1. Pt₈Al₂Te in P4/mmm, no. 123: SevenNet-0 (machine-learned potential) lowest optical phonon at the zone centre (negative if imaginary) 23.46 cm⁻¹